DFT results

| Compound | Case | Functional | Remark | Parent bulk phase energy with the monoclinic (P21/c) bulk set to zero [meV per cation] |
|---|---|---|---|---|
| a free-standing (001) film of 6 cation layers cut from polar orthorhombic (Pca21) ZrO2 | polar axis c, in-plane lattice relaxed, with areas as cut, bare, faces named by its polarization as cut | HSE06 on r2SCAN+rVV10 geometries | not checked against measurements | 62.7 |
| polar o-phase (Pca21) Hf0.5Zr0.5O2 (001) film with 2 layers of metal ions and vacuum on both sides | P along c, Hf and Zr ordered on alternate planes, F⁻ adsorption on the positive side and F-for-O substitution on the negative side, 1 of each per 26 Å² | r2SCAN+rVV10 | not checked against measurements | 39.3 |
| polar o-phase (Pca21) HfO2 (101) film with 8 layers of metal ions and vacuum on both sides | polar axis ∥ c, 1 O_ads (peroxide)/36 Å² on each face | HSE06 on r2SCAN+rVV10 geometries | not checked against measurements | 72.4 |